First-principles data

* perovskite calcium hafnate: PBEsol, quasi-harmonic to first order average linear thermal expansion coefficient at 300 K (PBEsol) 8.3 ×10⁻⁶ K⁻¹, average αL (PBEsol, 300–1000 K) 9.6 ×10⁻⁶ K⁻¹, Grüneisen γ (PBEsol, 300 K) 1.52 [lab value: linear thermal expansion coefficient 7.28 10⁻⁶/K (298 to 1273 K)]
* Rh2Sb (Fm-3m, cubic): PBEsol, quasi-harmonic to first order average linear thermal expansion coefficient at 300 K (PBEsol) 7.5 ×10⁻⁶ K⁻¹, average αL (PBEsol, 300–1000 K) 7.9 ×10⁻⁶ K⁻¹, Grüneisen γ (PBEsol, 300 K) 1.80, isochoric thermal pressure coefficient at 300 K calculated with the PBEsol functional 4.00 MPa/K
* BaSiN2 (Cmce): PBEsol, quasi-harmonic to first order average linear thermal expansion coefficient at 300 K (PBEsol) 8.5 ×10⁻⁶ K⁻¹, average αL (PBEsol, 300–1000 K) 9.7 ×10⁻⁶ K⁻¹, Grüneisen γ (PBEsol, 300 K) 1.26, isochoric thermal pressure coefficient at 300 K calculated with the PBEsol functional 2.47 MPa/K
* BeCo2Si (Fm-3m, cubic): PBEsol, quasi-harmonic to first order average linear thermal expansion coefficient at 300 K (PBEsol) 8.8 ×10⁻⁶ K⁻¹, average αL (PBEsol, 300–1000 K) 10.3 ×10⁻⁶ K⁻¹, Grüneisen γ (PBEsol, 300 K) 1.73, isochoric thermal pressure coefficient at 300 K calculated with the PBEsol functional 6.27 MPa/K
* Ag3F2 (C2/m): PBEsol, quasi-harmonic to first order average linear thermal expansion coefficient at 300 K (PBEsol) 16.0 ×10⁻⁶ K⁻¹, average αL (PBEsol, 300–1000 K) 16.9 ×10⁻⁶ K⁻¹, Grüneisen γ (PBEsol, 300 K) 1.33
* Ir4ScGd (F-43m, cubic): PBEsol, quasi-harmonic to first order average linear thermal expansion coefficient at 300 K (PBEsol) 7.7 ×10⁻⁶ K⁻¹, average αL (PBEsol, 300–1000 K) 8.0 ×10⁻⁶ K⁻¹, Grüneisen γ (PBEsol, 300 K) 2.15
* InIr2Th2 (P4/mbm, tetragonal): PBEsol, quasi-harmonic to first order average linear thermal expansion coefficient at 300 K (PBEsol) 9.9 ×10⁻⁶ K⁻¹, average αL (PBEsol, 300–1000 K) 10.2 ×10⁻⁶ K⁻¹, Grüneisen γ (PBEsol, 300 K) 2.19, isochoric thermal pressure coefficient at 300 K calculated with the PBEsol functional 4.04 MPa/K
* PaPbSb (P4/nmm): PBEsol, quasi-harmonic to first order average linear thermal expansion coefficient at 300 K (PBEsol) 11.2 ×10⁻⁶ K⁻¹, average αL (PBEsol, 300–1000 K) 11.8 ×10⁻⁶ K⁻¹, Grüneisen γ (PBEsol, 300 K) 1.79
* Co4Zr5Sc3Si8 (Pm, monoclinic): PBEsol, quasi-harmonic to first order average linear thermal expansion coefficient at 300 K (PBEsol) 7.9 ×10⁻⁶ K⁻¹, average αL (PBEsol, 300–1000 K) 8.8 ×10⁻⁶ K⁻¹, Grüneisen γ (PBEsol, 300 K) 1.49, isochoric thermal pressure coefficient at 300 K calculated with the PBEsol functional 3.54 MPa/K
* PdK2C2 (P-3m1, trigonal): PBEsol, quasi-harmonic to first order average linear thermal expansion coefficient at 300 K (PBEsol) 20.8 ×10⁻⁶ K⁻¹, Grüneisen γ (PBEsol, 300 K) 1.11, isochoric thermal pressure coefficient at 300 K calculated with the PBEsol functional 1.63 MPa/K, axial thermal expansivity αa at T = 300 K using the PBEsol functional 34.4 ×10⁻⁶ K⁻¹, axial thermal expansivity in the b direction at 300 K from DFT-PBEsol 34.4 ×10⁻⁶ K⁻¹, PBEsol thermal expansion coefficient of lattice parameter c at T = 300 K -6.4 ×10⁻⁶ K⁻¹
* CuYTl2Te3 (P63/mmc, hexagonal): PBEsol, quasi-harmonic to first order average linear thermal expansion coefficient at 300 K (PBEsol) 17.4 ×10⁻⁶ K⁻¹, average αL (PBEsol, 300–1000 K) 17.6 ×10⁻⁶ K⁻¹, Grüneisen γ (PBEsol, 300 K) 1.46, isochoric thermal pressure coefficient at 300 K calculated with the PBEsol functional 1.97 MPa/K